According to HSE06, RbKNaSb (F4̄3m) has a calculated band gap of 1.4 eV.
According to HSE06, Cm₂Zr₃O₉ (P1) has a calculated band gap of 4.3 eV.